When the reaction N₂H₄* → NH₂NH* + H* on Ru(0001) precovered with 2.0 TMM per nm² (1.02 nm² cell, tmm: trimethylenemethane) is calculated with harmonic transition-state theory on rev-vdW-DF2 (remark: this method missed its lab check on clean surfaces' barriers; any barrier to entering the layer is left out), the log₁₀ of the reaction probability per gas-surface collision at 300 °C, without blocking by the layer is 0.0.